{"compound": "Ti3Ru2Cu", "space_group": "P4/mmm", "method": "SevenNet-0 (machine-learned potential)", "mean atomic volume [Å3/atom]": 15}
{"compound": "LaZrPd2Sb2", "system": "(11-20)-cut slab, about 9 Å thick (on the ordered crystal's own axes), with Gd for the outermost La", "method": "hybrid DFT (HSE06)", "calculated energy gap [eV]": 0.0}
{"compound": "Cs3Ag2Cl3Br2", "space_group": "I4/mmm", "system": "(1 0 0)-oriented surface, 10.2 Å film", "method": "DFT (LDA)", "calculated direct gap Eg,dir [eV]": 2.589}
{"compound": "MgCdZn6S8", "space_group": "P-42m", "system": "neutral Zn-on-S antisite (next to 1 Mg and 3 Zn), 32-atom cell", "method": "DFT (LDA)", "calculated largest energy gap near the Fermi level [eV]": 1.322, "calculated HOMO-LUMO gap [eV]": 0.000}
{"compound": "Ta2TiC3", "space_group": "Pmmm", "method": "DFT-PBEsol", "density of electronic states g(E) within roughly 0.4 eV on either side of the Fermi level [states/eV per atom]": 0.311}
{"compound": "MnFe3Pt", "space_group": "Fmm2", "method": "DFT-PBEsol", "remark": "doubtful: the cells may differ in a second way, such as a distortion that only some of them made, so their differences needn't come from the stated change", "magnetic moment [μ_B/atom]": 2.1}
{"compound": "Al3BAs2P2", "space_group": "Cm", "method": "GW (G₀W₀@r²SCAN)", "calculated energy gap [eV]": 1.8}
{"compound": "Zr5Ge3", "space_group": "P63/mcm", "system": "Cr substituting for Ge, 16.7% Cr", "method": "hybrid DFT (HSE06)", "density of electronic states g(E) within roughly 0.4 eV on either side of the Fermi level [states/eV per atom]": 0.485}